Br loss from adsorbed MoBr2 to give MoBr* and Br* on β-Mo2N(001) with Mo/N termination was studied in optB88-vdW//rev-vdW-DF2 (remark: the same calculation in rev-vdW-DF2 missed its lab check), where its forward barrier Ea,fwd, referenced to the adsorbed reactant equals 0.43 eV. An O atom (of a hydroxyl; neighbours In at 2.21 Å (which has 6 O), In at 2.25 Å (5 O), In at 2.37 Å (6 O); H at 1.000 Å; 1.0 Å from the defect) at interstitial H (charge +1; as a hydroxyl; nearest metals Zn at 2.3 Å, In at 2.6 Å, In at 2.7 Å, In at 2.8 Å and In at 2.9 Å) in amorphous In-Ga-Zn oxide (In:Ga:Zn = 5:1:3) was studied in DFT-r2SCAN (remark: such values missed their lab check; a learned potential made the glass), where its ¹⁷O quadrupolar coupling constant C_Q equals -4.01 MHz and its EFG asymmetry parameter η equals 0.26.